First-principles data

With HSE06 hybrid DFT, we obtain for CaSnS2 (P4/mmm) (remark: doubtful) a ΔE (vs. P21/m phase) of -17.55 meV per atom.